[r2SCAN+rVV10] Y4S5 in I4/m: ρ_calc = 4.14 g/cm3, energy above the convex hull of competing phases = 9 meV atom⁻¹, cohesive energy of the solid = 6.03 eV per atom, density of states at the Fermi level = 0.31 per eV per atom
[r2SCAN] Ag6IrF12 in #148: ρ_calc = 6.26 g/cm3, energy above the convex hull of competing phases = -6 meV atom⁻¹, cohesive energy of the solid = 3.22 eV per atom, density of states at the Fermi level = 0.39 per eV per atom
[r2SCAN+rVV10] BaMnTe2 in #62: ρ_calc = 5.29 g/cm3, energy above the convex hull of competing phases = 28 meV atom⁻¹, cohesive energy of the solid = 3.98 eV per atom
[r2SCAN] Sr3Zn3Al in C2/m: ρ_calc = 4.08 g/cm3, energy above the convex hull of competing phases = 13 meV atom⁻¹, cohesive energy of the solid = 2.14 eV per atom, density of states at the Fermi level = 0.64 per eV per atom
[r2SCAN] Sc2SiS in #63: ρ_calc = 3.48 g/cm3, energy above the convex hull of competing phases = 0 meV atom⁻¹, cohesive energy of the solid = 5.42 eV per atom, density of states at the Fermi level = 0.44 per eV per atom
[r2SCAN+rVV10] Dy5Ni2In4 in Pbam: ρ_calc = 9.26 g/cm3, energy above the convex hull of competing phases = 2 meV atom⁻¹, density of states at the Fermi level = 0.63 per eV per atom
[r2SCAN] Mg2Ge3O8 in #12: ρ_calc = 4.87 g/cm3, energy above the convex hull of competing phases = 32 meV atom⁻¹, cohesive energy of the solid = 5.07 eV per atom
[r2SCAN] Zr5MnSb2 in #140: ρ_calc = 7.27 g/cm3, energy above the convex hull of competing phases = 4 meV atom⁻¹, cohesive energy of the solid = 5.19 eV per atom, density of states at the Fermi level = 0.62 per eV per atom
[r2SCAN+U] CuMn2O6 in #162: ρ_calc = 5.26 g/cm3, energy above the convex hull of competing phases = 151 meV atom⁻¹, density of states at the Fermi level = 0.41 per eV per atom
[r2SCAN] Mn4FeGa in #12: ρ_calc = 7.17 g/cm3, energy above the convex hull of competing phases = 4 meV atom⁻¹, cohesive energy of the solid = 3.51 eV per atom, density of states at the Fermi level = 0.40 per eV per atom
[r2SCAN] MgZn4S5 in #82: ρ_calc = 3.67 g/cm3, energy above the convex hull of competing phases = 13 meV atom⁻¹, cohesive energy of the solid = 3.34 eV per atom
[r2SCAN+D4] CdSb4Te7 in #164: ρ_calc = 6.41 g/cm3, energy above the convex hull of competing phases = 13 meV atom⁻¹
[r2SCAN] Hf3ZrN4 in #166: ρ_calc = 12.11 g/cm3, energy above the convex hull of competing phases = 43 meV atom⁻¹, cohesive energy of the solid = 7.39 eV per atom, density of states at the Fermi level = 0.29 per eV per atom
[r2SCAN+rVV10] BaSrMgAs2 in #36: ρ_calc = 4.40 g/cm3, energy above the convex hull of competing phases = -23 meV atom⁻¹, cohesive energy of the solid = 3.72 eV per atom
[r2SCAN] Pd6CuTe in C2/m: ρ_calc = 11.21 g/cm3, energy above the convex hull of competing phases = 31 meV atom⁻¹, cohesive energy of the solid = 4.00 eV per atom, density of states at the Fermi level = 0.42 per eV per atom
[r2SCAN] chalcopyrite magnesium germanium diarsenide: ρ_calc = 4.15 g/cm3, energy above the convex hull of competing phases = 8 meV atom⁻¹, cohesive energy of the solid = 3.19 eV per atom